Computed values

* thiophene adsorbed on Si0.5Ge0.5(100)-(2×1), with one H on each dimer atom, not dissociated, surface concentration 0.82E14 cm-2: r2SCAN+rVV10 (remark: one random arrangement of the alloy) shortest adsorbate-surface S(ads)···H(surf) contact (non-bonded) 2.94 Å
* EtSH adsorbed on Si(100)-(2×1), with one H on each dimer atom, not dissociated, surface concentration 0.85E14 cm-2: r2SCAN+rVV10 shortest adsorbate-surface S(ads)···H(surf) contact (non-bonded) 2.91 Å